{"compound": "LaZnIn", "space_group": "P31m, No. 157", "system": "Al at the Zn position (AlZn) (next to 3 In and 6 La), 1 in every 9 substituted", "method": "DFT (PBEsol)", "substitution energy [eV]": -0.03}